Simulation summary

compound & symmetry & system & method & remark & result \\
\hline
HfNi2Ga & Fm-3m & (110) surface, 4.2 Å film & PBEsol & - & work function 4.04 eV \\
TiPdGe & P31m & Cr substituting for Ti, 1 in 9 & MACE-MPA-0 (machine-learned potential) & - & substitution energy 1.48 eV \\
rhombohedral InAl4P4As & R3m, no. 160 & neutral missing As atom, 40-atom supercell & r²SCAN & - & mean outward shift of the defect site's first shell of neighbours -0.183 Å; largest shift of a host atom 0.341 Å \\
V3W3Mo & P-1 & (001) surface, 12.1 Å film & PBEsol & - & density of states within about 0.2 eV of the Fermi level 0.815 states/eV per atom \\
orthorhombic Rb2PdSe2 (100) & Immm, no. 71 & 7.6-Å-thick slab & PBEsol & - & ionization energy 2.86 eV \\
tetragonal Ba2InO3F (100) & P4/nmm, no. 129 & 4.2-Å-thick slab & PBEsol & - & surface energy 0.68 J/m2 \\
tetragonal MgSc2Au2 (100) & P4/mbm, no. 127 & 19.1-Å-thick slab & HSE06 & doubtful: the cells may differ in a second way, such as a distortion that only some of them made, so their differences needn't come from the stated change & density of states within about 0.2 eV of the Fermi level 0.503 states/eV per atom \\
tetragonal LaNi9In2 (100) & P4/mbm, no. 127 & 8.2-Å-thick slab & HSE06 & doubtful: it includes the strain energy of another functional's geometry & surface energy 1.38 J/m2 \\
tetragonal PtPd5Ag4 (110) & P4/mmm, no. 123 & 7.9-Å-thick slab & PBEsol & - & density of states within about 0.2 eV of the Fermi level 0.815 states/eV per atom \\
tetragonal Mn2Fe4Pt3Ni3 & P4mm, no. 99 & - & rMS-RPBEl & - & density of states within about 0.4 eV of the Fermi level 0.680 states/eV per atom; spin polarisation near the Fermi level -40.43 %; largest spin moment on one atom 3.629 μB \\
trigonal MnNiSe2 (10-10) & P-3m1, no. 164 & 6.3-Å-thick slab & PBEsol+DMFT & - & largest lasting moment of a d shell in the paramagnet 4.218 μB; largest instantaneous moment of a d shell 4.293 μB \\
RhBi4 & P4/nbm & - & PBEsol & - & bulk modulus 70 GPa \\
IrCo2Ni & - & slab cut parallel to the (11-20) plane, about 8 Å thick, with rhodium in place of the outermost cobalt & r²SCAN & - & theoretical band gap 0.00 eV \\
chalcopyrite zinc silicon arsenide & - & substitutional Ni on the Si site, 1-in-10 replacement & r²SCAN & - & lattice constant a 5.554 Å; lattice constant c 11.06 Å; mean distance from the doped site to its 4 nearest neighbours 2.293 Å; change in volume per atom -0.629 % \\
Mn2AlGa5 & C222 & - & r²SCAN & - & bulk modulus 71 GPa \\
MoW3Sb6 & Cm & - & PBEsol & - & density of states within about 0.4 eV of the Fermi level 0.493 states/eV per atom; energy of mixing from Mo2Sb3 and W2Sb3 in the C2/m structure 0.054 meV/atom \\
tetragonal Ca2Ni4InSi3 & P-4m2, no. 115 & - & HSE06 & - & density of states within about 0.4 eV of the Fermi level 0.424 states/eV per atom \\
monoclinic Sn3Ge3Se3STe2 & Cm, no. 8 & - & PET-OMat-S (machine-learned potential) & - & volume 27.4 Å³/atom \\
scheelite-type BaWO4 & I41/a & Er substituting for W, 1 in 4 & PBEsol & - & theoretical widest gap near the Fermi level 3.116 eV; theoretical gap between filled and empty levels 0.267 eV \\
cubic RhPdNiAl (110) & F-43m, no. 216 & 8.4-Å-thick slab & r²SCAN & doubtful & work function 4.66 eV \\
hexagonal Ca3Sn (10-10) & P63/mmc, no. 194 & 12.3-Å-thick slab & PBEsol & - & density of states within about 0.2 eV of the Fermi level 0.540 states/eV per atom \\
monoclinic tin(II) sulfide & P21/m, no. 11 & - & PBEsol & - & median energy of the optical transitions 2.401 eV \\
monoclinic SbSeCl & P21/m, no. 11 & 2D sheet, 3-layer & HSE06+D3(BJ) & - & mean electron mass 0.26 m_e \\
CaScSe2 & P4/mmm & (110) surface, 8.4 Å film & r²SCAN & - & density of states within about 0.2 eV of the Fermi level 0.345 states/eV per atom \\
Zr2Co3Si4 & Cmce & (110) surface, 7.2 Å film & HSE06 & - & work function 4.38 eV \\
CsRb2MgBr5 & Immm & (100) surface, 10.5 Å film & LDA & doubtful: it includes the strain energy of another functional's geometry & surface energy 0.21 J/m2 \\
TiVO4 & Imm2 & (010) surface, 7.5 Å film & HSE06 & - & ionization energy 5.79 eV \\
fergusonite terbium tantalate (010) & - & 10.9-Å-thick slab & SevenNet-l3i5 (machine-learned potential) & - & surface energy 1.21 J/m2 \\
monoclinic LaPd4Zn8 & C2/m, no. 12 & substitutional Ga on the Zn site (14-fold site), 1-in-16 replacement & r²SCAN & - & substitution energy -0.27 eV \\
orthorhombic MgCdO2 (010) & Pmmn, no. 59 & 6.7-Å-thick slab & MS0 & - & ionization energy 5.02 eV \\
PbFCl-type NdSeF & - & - & HISS & - & largest spin moment on one atom 2.944 μB \\
tetragonal Cs2TeCl4Br2 (101) & I4/mmm, no. 139 & 12.2-Å-thick slab & HSE06 & - & theoretical smallest direct gap 3.304 eV \\